| Compound | Space group | System | Functional | Remark | Result |
|---|---|---|---|---|---|
| CuAu<sub>7</sub>Ag<sub>2</sub> | Pm | - | HISS | - | cell volume per atom 17 A^3/atom |
| CoKRb<sub>2</sub>H<sub>6</sub>(110) surface | Fm-3m | thickness t = 11.7 Å | r2SCAN | - | electron affinity χ 1.2 eV |
| Ti4PdS8 | F-43m | neutral Ti vacancy, 52-atom cell, from the pure elements | N12 | - | E<sub>form</sub> 5.1 eV |
| NiCo<sub>2</sub>TaSi<sub>5</sub> | P3m1 | - | PET-OMat-S (machine-learned potential) | without LO-TO splitting | highest phonon wavenumber at q = 0 (without LO–TO splitting) 376 cm-1 |
| Zr2InAl | P4/mmm | (110) surface, 4.3 Å film | LDA | - | electronic DOS in a window of about ±0.2 eV centered on the Fermi energy 1.891 states/eV per atom |
| ZrTl<sub>2</sub>Se<sub>3</sub> | P2<sub>1</sub>/m | - | PET-OMAD-S (machine-learned potential) | - | cell volume per atom 27 A^3/atom |
| Zn<sub>3</sub>Ni<sub>2</sub>Y | P6/mmm | Hf at the Y position (HfY), 1 out of 6 | PBEsol | - | substitution energy E<sub>sub</sub> 0.6 eV |
| Al<sub>2</sub>Ni<sub>2</sub>Sc(100) surface | P4/nmm | thickness t = 3.8 Å | PBEsol | - | electronic DOS in a window of about ±0.2 eV centered on the Fermi energy 0.703 states/eV per atom |
| Ni6CuGe | P-6m2 | neutral Ni vacancy (site 2 of 2), 24-atom cell, from the pure elements | PET-OMat-S (machine-learned potential) | - | E<sub>form</sub> 1.1 eV |
| Zn<sub>2</sub>Al<sub>2</sub>Au<sub>2</sub>Sc<sub>3</sub> | Cm | - | optB86b-vdW | doubtful: it includes the strain energy of another functional's geometry | ΔH<sub>f</sub> -0.6 eV atom⁻¹ |
| Ca<sub>2</sub>RbCsAs<sub>2</sub> | P4mm | - | PBEsol | - | cell volume per atom 35 A^3/atom |
| AlCr<sub>3</sub>FeMgO<sub>8</sub> | R3m | - | r2SCAN | not the ground state; doubtful: the run may have ended in a false, metastable or unconverged electronic or spin state | electronic DOS in a window of about ±0.4 eV centered on the Fermi energy 0.196 states/eV per atom; spin polarization near the Fermi level -99.98 % |
| Ga<sub>3</sub>Co<sub>7</sub>(100) surface | C2/m | thickness t = 11.3 Å | PBEsol+DMFT | doubtful: the cells may differ in a second way, such as a distortion that only some of them made, so their differences needn't come from the stated change | highest long-lived on-site d-electron moment in the paramagnetic (PM) phase 0.912 μB; max. instantaneous d moment 1.619 μB; quasiparticle mass enhancement 2.227 |
| Nb<sub>3</sub>C<sub>2</sub>(0001) surface | R-3c | thickness t = 10.0 Å | r2SCAN | - | electronic DOS in a window of about ±0.2 eV centered on the Fermi energy 0.609 states/eV per atom |
| AlNi<sub>2</sub>Mg(110) surface | Fm-3m | thickness t = 8.3 Å | LDA | doubtful: it includes the strain energy of another functional's geometry | surface energy 1.9 J/m² |
| Ag<sub>3</sub>Te<sub>2</sub> | P-42<sub>1</sub>m | - | PBEsol | - | electronic DOS in a window of about ±0.2 eV centered on the Fermi energy 0.723 states/eV per atom; polycrystalline shear modulus in the Voigt-Reuss-Hill approximation 10.67 GPa; E<sub>VRH</sub> 30.08 GPa; single-crystal elastic constant C11 65.01 GPa; single-crystal elastic constant C12 41.08 GPa; single-crystal elastic constant C13 55.47 GPa |